Simulation summary

PtAgSn2 (P-3m1); PBE; Θ_D (elastic): 179.8 K
hcp Al (P63/mmc); PBE; Θ_D (elastic): 377.6 K [measured: Al (Fm-3m): Debye temperature = 385 K (calorimetric, Debye fit near T = 0.3 theta)]
wurtzite indium phosphide; LDA; Θ_D (elastic): 298.4 K [measured: InP (F-43m): Debye temperature = 321 K]
Al3As2P (I-4m2, #119), lattice parameters set to Ga3PAs2 values; LDA; Θ_D (elastic): 434.9 K
GeSi3 (P2/m); GFN1-xTB (tight binding); Θ_D (elastic): 450.3 K
CsCl-type LaZn; PBE; Θ_D (elastic): 222.4 K
Au3Sn (I4/mmm, #139); PBEsol; Θ_D (elastic): 95.36 K
CuAl3 (P4/mmm); PBEsol; Θ_D (elastic): 503.6 K
PbWSe4 (I41/a); r²SCAN+rVV10; Θ_D (elastic): 118.5 K
LiNaTe (P4/nmm, #129); LDA; Θ_D (elastic): 242.5 K
Li2NbO6Ta (R-3, #148); PBE; Θ_D (elastic): 609.5 K
GaInN3Sc (P-3m1, #164); PBE; Θ_D (elastic): 564.5 K